First-principles data

At the r2SCAN ΔSCF level, an O atom (neighbours Ga at 1.81 Å (which has 4 O), In at 2.07 Å (6 O), In at 2.17 Å (5 O)) in amorphous In-Ga mixed oxide with a molar In-to-Ga ratio of 1:1 (defect-free, quenched sample 5) (remark: not checked against measurements; a learned potential made the glass) shows a core-level O 1s binding-energy shift (relative to its element's mean in the defect-free film) of -0.28 eV.
According to PBEsol ΔSCF on HSE06 geometries, an O atom (bonded to 2 Si at 1.62 to 1.65 Å with an angle of 146°; 3.3 Å from the defect's centre; 0.7 Å into the amorphous SiO2 from the interface) at a Si dangling bond (backed by two Si and one Ge) with added F (charge 0; 0.3 Å into the Si0.75Ge0.25 from the interface) in a stack of SiO2 on Si0.75Ge0.25(110) strained to Si (remark: atoms' shifts narrowly missed their lab check; one small model of the interface) has a core-level O 1s binding-energy shift (relative to the same atom without the defect) of -0.07 eV, an initial-state part of the O 1s shift (relative to the same atom without the defect) of -0.09 eV and a final-state (screening) part of the O 1s shift (relative to the same atom without the defect) of 0.02 eV.
At the PBEsol ΔSCF on r2SCAN+rVV10 geometries level, an O atom (in Cl2MoO2; bonded to Mo, and to 2 Ti of the surface) of reacted MoO2Cl2 (turned into Cl2FMoO2 (with F from the slab, on F and Ti)) on fluorinated anatase TiO2 (101) with 5.2 terminal F per nm² plus 5.2 bridging F per nm² (coverage 0.86 per nm²) (remark: not checked against measurements; other products may be lower) shows a core-level O 1s binding-energy shift (relative to O bonded to Mo in gaseous MoO2Cl2) of -1.03 eV.
According to HSE06 ΔSCF, an O atom (bonded to 2 Si at 1.64 to 1.66 Å with an angle of 139°; 2.0 Å from the defect's centre; 0.1 Å into the Si from the Si/SiO2 interface at the channel's lower face) at a Si dangling bond (backed by two Si and one O) with added F (charge 0; 0.2 Å into the amorphous SiO2 from the Si/SiO2 interface at the channel's lower face) in a stack of HfO2/nitrided SiO2/Si(001) (remark: atoms' shifts narrowly missed their lab check; one small model of the interface) has a core-level O 1s binding-energy shift (relative to the same atom without the defect) of 0.16 eV.
According to HSE06 ΔSCF, an O atom (bonded to 1 Zn at 1.95 Å, 1 Ga at 1.97 Å and 1 In at 2.21 Å; 2.9 Å from the defect's centre; 5.4 Å into the amorphous InGaZnO4 from the interface) at interstitial O (charge -2; 6.4 Å into the amorphous InGaZnO4 from the interface) in a stack of a-Al2O3/a-InGaZnO4 stack (remark: atoms' shifts narrowly missed their lab check; one small model of the interface; includes a wider rearrangement of the stack) has a core-level O 1s binding-energy shift (relative to the mean line inside the amorphous InGaZnO4 without the defect) of -1.06 eV.
At the HSE06 ΔSCF on r2SCAN+rVV10 geometries level, an O atom (in O2; bonded to O, and to Ge of the surface; one of 2 alike) of reacted O2 (inserted into a surface Ge-Ge bond) on (2×1)-reconstructed Ge(100) surface with each dimer atom capped by one H (coverage 0.78 per nm²) (remark: not checked against measurements; other products may be lower; less sure, as electrons probably drifted into a level that the hole pulls down) shows a core-level O 1s binding-energy shift (relative to O bonded to 2 H in gaseous H2O) of -3.94 eV.
According to PBEsol ΔSCF on HSE06 geometries, an O atom (bonded to 3 Zr at 2.02 to 2.12 Å; 2.7 Å from the defect's centre; 4.3 Å into the amorphous ZrO2 from the interface) at an O vacancy (charge +1; spin moment 1 μB; 5.6 Å into the amorphous ZrO2 from the interface) in a stack of a-ZrO2/a-Al2O3 stack (remark: atoms' shifts narrowly missed their lab check; one small model of the interface; the mean of any spin-split line; includes a wider rearrangement of the stack) has a core-level O 1s binding-energy shift (relative to the mean line inside the amorphous ZrO2 without the defect) of -0.15 eV.
According to PBEsol ΔSCF on r2SCAN geometries, the (Ga_{Hf} + Ta_{Hf}) complex in ordered Hf0.5Zr0.5O2 (Pc, no. 7) (polar orthorhombic phase, Hf and Zr in alternate (001) planes, charge -2, atom: O with 1 Ta at 1.90 Å, 2 Zr at 2.13 to 2.23 Å and 1 O at 2.43 Å, 1.9 Å from the defect) (remark: such values missed their lab check) has a core-level O 1s binding-energy shift (relative to the same site in the perfect crystal) of -0.72 eV and a core-level O 1s binding-energy shift (relative to the mean over O's sites in the perfect crystal) of -0.49 eV.